Computed values

Σ19 (331)[1-10] symmetric tilt grain boundary in rock-salt MgO; r²SCAN; largest interstitial site radius, taken to the nearest atomic centre rather than the atom's surface: 1.96 angstrom
(-301) TB in monoclinic HfO2; r²SCAN (remark: a lower structure may exist); largest interstitial site radius, taken to the nearest atomic centre rather than the atom's surface: 2.55 angstrom